Computed values

## Si: silicon with 3 B and 1 Ga added, and 3 Si removed, in charge state −1, structure 843798
PBEsol results
energy relative to the initial configuration: -0.95 eV